Simulation summary

Crystal, Space group, System, Functional, Remark, γ_surf [J m⁻²]
(110) AgScY2 surface, P4/mmm, 9.9 Å thick film, HSE06, doubtful: it includes the strain energy of another functional's geometry, 0.9
Ta5Mo2, I4/mmm, "(001) surface, 11.4 Å film", HSE06, doubtful: it includes the strain energy of another functional's geometry, 3.0